Computed values

When the reaction 5/2 [Al(N(CH3)2)3]2(g) + [NiCl2]2(g) → Ni2Al3(s) + 2 Al(N(CH3)2)Cl2(g) + 13/2 HN(CH3)2(g) + 13/2 CH3NCH2(g) is calculated with r²SCAN+rVV10//rev-vdW-DF2 (remark: this method missed its lab check, putting depositions too far uphill), the electronic reaction energy is 8.16 eV, the reaction free energy with each gas at 1 bar (200 °C) is -1.74 eV, the reaction free energy with each gas at 1 bar (300 °C) is -3.64 eV and the reaction free energy with each gas at 1 bar (400 °C) is -5.52 eV.

When the reaction Sc(Me-amd)3(g) + 3 [Al(CH3)2Cl]2(g) → Al3Sc(s) + 3 Al(CH3)Cl2(g) + 3 CH3CHNCH3(g) + 9/2 C2H4(g) + 3 HCN(g) + 6 H2(g) (Me-amd: N,N'-dimethylacetamidinate) is calculated with rev-vdW-DF2 (remark: this method missed its lab check, putting depositions too far uphill), the electronic reaction energy is 17.10 eV, the reaction free energy with each gas at 1 bar (200 °C) is 5.46 eV, the reaction free energy with each gas at 1 bar (300 °C) is 3.39 eV and the reaction free energy with each gas at 1 bar (400 °C) is 1.33 eV.

We ran rev-vdW-DF2 on the reaction MoHCp(CO)3(g) + 5 H2O(g) → Mo(s) + 8 CO(g) + 8 H2(g) (remark: this method missed its lab check, putting depositions too far uphill) and found that its electronic reaction energy is 10.63 eV, its reaction free energy with each gas at 1 bar (200 °C) is 2.43 eV, its reaction free energy with each gas at 1 bar (300 °C) is 1.09 eV and its reaction free energy with each gas at 1 bar (400 °C) is -0.26 eV.

When the reaction Ti(N(CH3)2)2Cl2(g) + Al(CH3)3(g) + 3/2 H2(g) → TiAl(s) + 2 CH3NCH2(g) + 3 CH4(g) + 2 HCl(g) is calculated with RPBE//rev-vdW-DF2 (remark: this method missed its lab check, putting depositions too far uphill), the electronic reaction energy is 2.69 eV, the reaction free energy with each gas at 1 bar (200 °C) is 0.62 eV, the reaction free energy with each gas at 1 bar (300 °C) is 0.21 eV and the reaction free energy with each gas at 1 bar (400 °C) is -0.19 eV.

We ran optB88-vdW//rev-vdW-DF2 on the reaction Ir(C2H4)2Cp(g) + 37/2 O3(g) → Ir(s) + C2H4(g) + 7 CO2(g) + 37/2 O2(g) + 9/2 H2O(g) (remark: this method missed its lab check, putting depositions too far uphill) and found that its electronic reaction energy is -64.69 eV, its reaction free energy with each gas at 1 bar (200 °C) is -72.33 eV, its reaction free energy with each gas at 1 bar (300 °C) is -73.99 eV and its reaction free energy with each gas at 1 bar (400 °C) is -75.61 eV.

When the reaction Ru(PF3)5(g) + 3 CH3CH2I(g) + 15 H2(g) → Ru(s) + 3 C2H4(g) + 5 PH3(g) + 15 HF(g) + 3 HI(g) is calculated with optB88-vdW//rev-vdW-DF2 (remark: this method missed its lab check, putting depositions too far uphill), the electronic reaction energy is 13.35 eV, the reaction free energy with each gas at 1 bar (200 °C) is 7.42 eV, the reaction free energy with each gas at 1 bar (300 °C) is 6.09 eV and the reaction free energy with each gas at 1 bar (400 °C) is 4.80 eV.

When the reaction TiBr4(g) + 1/2 H2(g) + NH3(g) → TiN(s) + 4 HBr(g) is calculated with optB88-vdW//rev-vdW-DF2 (remark: this method missed its lab check, putting depositions too far uphill), the electronic reaction energy is 2.07 eV, the reaction free energy with each gas at 1 bar (200 °C) is 0.90 eV, the reaction free energy with each gas at 1 bar (300 °C) is 0.72 eV and the reaction free energy with each gas at 1 bar (400 °C) is 0.55 eV.

We ran RPBE//rev-vdW-DF2 on the reaction Rh(C2H4)2Cp(g) + SiHCl3(g) + 3/2 H2(g) → RhSi(s) + CpH(g) + 2 C2H4(g) + 3 HCl(g) (remark: this method missed its lab check, putting depositions too far uphill) and found that its electronic reaction energy is 0.55 eV, its reaction free energy with each gas at 1 bar (200 °C) is -1.33 eV, its reaction free energy with each gas at 1 bar (300 °C) is -1.72 eV and its reaction free energy with each gas at 1 bar (400 °C) is -2.09 eV.

When the reaction 3/2 MoSi2(s) + MoO2Br2(g) → 1/2 Mo5Si3(s) + SiO2(s) + 1/2 SiBr4(g) is calculated with RPBE//rev-vdW-DF2 (remark: this method missed its lab check, putting depositions too far uphill), the electronic reaction energy is -2.99 eV, the reaction free energy with each gas at 1 bar (200 °C) is -2.32 eV, the reaction free energy with each gas at 1 bar (300 °C) is -2.19 eV and the reaction free energy with each gas at 1 bar (400 °C) is -2.07 eV.

When the reaction Rh(cod)Cp(g) + 1/4 CH3CH2OH(g) → Rh(s) + cod(g) + CpH(g) + 1/4 CH2CO(g) (cod: 1,5-cyclooctadiene) is calculated with optB88-vdW//rev-vdW-DF2 (remark: this method missed its lab check, putting depositions too far uphill), the electronic reaction energy is 0.70 eV, the reaction free energy with each gas at 1 bar (200 °C) is -0.28 eV, the reaction free energy with each gas at 1 bar (300 °C) is -0.48 eV and the reaction free energy with each gas at 1 bar (400 °C) is -0.66 eV.

We ran rev-vdW-DF2 on the reaction 2 RuAl(s) + Al(CH3)3(g) → Ru2Al3(s) + 3/4 C(s) + 9/4 CH4(g) (remark: this method missed its lab check, putting depositions too far uphill) and found that its electronic reaction energy is -2.11 eV, its reaction free energy with each gas at 1 bar (200 °C) is -2.40 eV, its reaction free energy with each gas at 1 bar (300 °C) is -2.47 eV and its reaction free energy with each gas at 1 bar (400 °C) is -2.52 eV.

When the reaction WOF4(g) + 5 SiH3N(CH3)2(g) → WSi2(s) + 5 CH3NCH2(g) + 2 SiF2(g) + SiO(g) + 10 H2(g) is calculated with rev-vdW-DF2 (remark: this method missed its lab check, putting depositions too far uphill), the electronic reaction energy is 7.27 eV, the reaction free energy with each gas at 1 bar (200 °C) is -1.35 eV, the reaction free energy with each gas at 1 bar (300 °C) is -2.87 eV and the reaction free energy with each gas at 1 bar (400 °C) is -4.41 eV.

We ran r²SCAN+rVV10//rev-vdW-DF2 on the reaction Ni(dmap)2(g) + Si2H6(g) → NiSi2(s) + CH3N(CH3)CH2C(CH3)O(g) + CH3CHCH2(g) + CH3NCH2(g) + 3 H2(g) + H2O(g) (dmap: 1-dimethylamino-2-propoxide) (remark: this method missed its lab check, putting depositions too far uphill) and found that its electronic reaction energy is 0.39 eV, its reaction free energy with each gas at 1 bar (200 °C) is -3.76 eV, its reaction free energy with each gas at 1 bar (300 °C) is -4.54 eV and its reaction free energy with each gas at 1 bar (400 °C) is -5.32 eV.

We ran r²SCAN+rVV10//rev-vdW-DF2 on the reaction TiCpCl3(g) + 4 Al(CH3)3(g) → Al3Ti(s) + AlCl3(g) + 17/5 CpH(g) + 103/10 H2(g) (remark: this method missed its lab check, putting depositions too far uphill) and found that its electronic reaction energy is 7.82 eV, its reaction free energy with each gas at 1 bar (200 °C) is 2.10 eV, its reaction free energy with each gas at 1 bar (300 °C) is 1.24 eV and its reaction free energy with each gas at 1 bar (400 °C) is 0.38 eV.

When the reaction Ni(CH2CHCH2)2(g) + SiH3N(CH3)2(g) → NiSi(s) + 2 CH3CHCH2(g) + HN(CH3)2(g) is calculated with optB88-vdW//rev-vdW-DF2 (remark: this method missed its lab check, putting depositions too far uphill), the electronic reaction energy is -2.40 eV, the reaction free energy with each gas at 1 bar (200 °C) is -2.94 eV, the reaction free energy with each gas at 1 bar (300 °C) is -3.09 eV and the reaction free energy with each gas at 1 bar (400 °C) is -3.24 eV.

When the reaction 3 Mo((CH3)3CN)2(N(CH3)2)2(g) + SiH3CH3(g) → Mo3Si(s) + 6 CH3C(CH2)CH3(g) + 6 CH3NCH2(g) + HCN(g) + 17/2 H2(g) + 5/2 N2(g) is calculated with optB88-vdW//rev-vdW-DF2 (remark: this method missed its lab check, putting depositions too far uphill), the electronic reaction energy is 13.06 eV, the reaction free energy with each gas at 1 bar (200 °C) is -3.26 eV, the reaction free energy with each gas at 1 bar (300 °C) is -6.14 eV and the reaction free energy with each gas at 1 bar (400 °C) is -9.02 eV.